| crystal | space group | system | functional | remark | result |
|---|---|---|---|---|---|
| HfSnGeS₄ | Pnma | carriers: electrons | HSE06 with spin-orbit coupling where it matters, at 300 K | - | electron density-of-states effective mass (HSE06) 3.16 m_0 |
| TlAlF6 | Fm-3m | - | HSE06 with spin-orbit coupling where it matters, at 300 K | - | electron density-of-states effective mass (HSE06) 0.55 m_0 |
| anatase TiO₂ | - | - | HSE06 with spin-orbit coupling where it matters, at 300 K | - | electron density-of-states effective mass (HSE06) 0.88 m_0 |
| InAlS2 | I4/mcm | - | HSE06 with spin-orbit coupling where it matters, at 300 K | - | electron density-of-states effective mass (HSE06) 0.23 m_0 |
| Be₃SiAs₂Se₂ | Pmc2₁ | - | HSE06 with spin-orbit coupling where it matters, at 300 K | - | electron density-of-states effective mass (HSE06) 0.81 m_0 |
| RbLiNb₂Se₄ | P-3m1 | - | HSE06 with spin-orbit coupling where it matters, at 300 K | - | electron density-of-states effective mass (HSE06) 5.26 m_0 |
| ZnGaPS | R3m | - | HSE06 with spin-orbit coupling where it matters, at 300 K | - | electron density-of-states effective mass (HSE06) 0.79 m_0 |
| Cu2ZnGaSi2P3S3 | P31 | carriers: electrons | HSE06 with spin-orbit coupling where it matters, at 300 K | - | electron density-of-states effective mass (HSE06) 1.93 m_0 |
| SrGd₂O₄ | Pnma | - | HSE06 | without spin-orbit coupling | electron density-of-states effective mass (HSE06) 0.88 m_0; Nv*K* (electrons, HSE06) 1; effective mass m* of electrons along the axis of smallest mass from the HSE06 hybrid functional 0.60 m_0; largest principal electron effective mass (HSE06) 1.32 m_0; HSE06 minimum direct CB1–CB2 splitting near the CBM 0.36 eV; assured n-type complexity factor calculated with the HSE06 hybrid functional 1 |
| KBC₅ | P-6m2 | carriers: electrons | HSE06 with spin-orbit coupling where it matters, at 300 K | - | electron density-of-states effective mass (HSE06) 1.06 m_0 |
| Nb₂OTe₄Cl₁₀ | P-1 | - | HSE06 | - | electron density-of-states effective mass (HSE06) 1.62 m_0; Nv*K* (electrons, HSE06) 1; effective mass m* of electrons along the axis of smallest mass from the HSE06 hybrid functional 0.94 m_0; largest principal electron effective mass (HSE06) 3.51 m_0; HSE06 minimum direct CB1–CB2 splitting near the CBM 0.68 eV; assured n-type complexity factor calculated with the HSE06 hybrid functional 1 |
| GeOsS | Pmn2₁ | - | HSE06 with spin-orbit coupling where it matters, at 300 K | - | electron density-of-states effective mass (HSE06) 0.78 m_0 |